First-principles data

| formula | symmetry | method | remark | result |
|---|---|---|---|---|
| MgCdHgZnS4 | Pm | r²SCAN | doubtful | reciprocal of the direction-averaged inverse hole effective mass 0.416 m_e |
| tetragonal LiCo$_{2}$GaSe$_{4}$ | I-42m | r²SCAN | doubtful | reciprocal of the direction-averaged inverse hole effective mass 2.219 m_e |
| trigonal ordered Cd$_{0.5}$Zn$_{0.5}$S$_{0.25}$Se$_{0.75}$ | P3m1 | mTASK | - | reciprocal of the direction-averaged inverse hole effective mass 0.470 m_e |
| tetragonal RbMgH$_{2}$F | P4/mmm | DFT-LDA | - | reciprocal of the direction-averaged inverse hole effective mass 0.561 m_e; Hill-averaged shear modulus G$_{H}$ 40.41 GPa; Hill-averaged Young's modulus 96.45 GPa; second-order elastic constant C$_{11}$ 82.88 GPa; second-order elastic constant C$_{12}$ 29.25 GPa |
| rhombohedral ZnAlPS | R3m | TASK | - | reciprocal of the direction-averaged inverse hole effective mass 0.420 m_e |
| RbK2InCl4 | P2/m | mBJ | doubtful | reciprocal of the direction-averaged inverse hole effective mass 4.591 m_e |
| Mg2Zn2STe2Se | Pm | PBEsol+D3(BJ) | - | reciprocal of the direction-averaged inverse hole effective mass 0.488 m_e; enthalpy of mixing ΔH$_{mix}$ from the Pmm2 end members Mg$_{2}$Zn$_{2}$STe$_{3}$ and Mg$_{2}$Zn$_{2}$SSe$_{3}$ 3.244 meV atom⁻¹ |
| trigonal SnGeHfO$_{6}$ | P312 | GGA-PBEsol | - | reciprocal of the direction-averaged inverse hole effective mass 1.038 m_e; Hill-averaged shear modulus G$_{H}$ 100.1 GPa; Hill-averaged Young's modulus 257.1 GPa; second-order elastic constant C$_{11}$ 354.7 GPa; second-order elastic constant C$_{12}$ 151.9 GPa |
| K3La3S3Te2Se | Cm | r²SCAN | - | reciprocal of the direction-averaged inverse hole effective mass 0.780 m_e; highest phonon frequency at q = 0 for the cell used in the calculation 213.7 1/cm; enthalpy of mixing ΔH$_{mix}$ from the R3m end members KLaSSe and KLaSTe 4.065 meV atom⁻¹ |
| orthorhombic ZnSnPAs | I2$_{1}$2$_{1}$2$_{1}$ | GGA-PBEsol | - | reciprocal of the direction-averaged inverse hole effective mass 0.071 m_e; Hill-averaged shear modulus G$_{H}$ 36.36 GPa; Hill-averaged Young's modulus 92.33 GPa; VRH Poisson's ratio 0.270; v$_{L}$ (polycrystal) 4.754 km/s |
| monoclinic PbSn$_{5}$Te$_{6}$ | C2/m | r²SCAN | doubtful: the gap is so narrow that the bands may be inverted | reciprocal of the direction-averaged inverse hole effective mass 0.038 m_e |
| monoclinic AgBO$_{2}$ | C2/m | N12 | - | reciprocal of the direction-averaged inverse hole effective mass 1.988 m_e |
| K2PoI6 | I4/m | GGA-PBEsol | doubtful | reciprocal of the direction-averaged inverse hole effective mass 0.671 m_e |
| Rb2CsTeH | P4/mmm | GGA-PBEsol | - | reciprocal of the direction-averaged inverse hole effective mass 0.629 m_e; Hill-averaged shear modulus G$_{H}$ 10.01 GPa; Hill-averaged Young's modulus 24.25 GPa; second-order elastic constant C$_{11}$ 30.81 GPa; second-order elastic constant C$_{12}$ 8.69 GPa |
| Si3CO8 | C2 | MS-PBEl | doubtful | reciprocal of the direction-averaged inverse hole effective mass 5.696 m_e |
| tetragonal Cu$_{2}$ZnCl$_{4}$ | I-42m | r²SCAN | - | reciprocal of the direction-averaged inverse hole effective mass 1.970 m_e |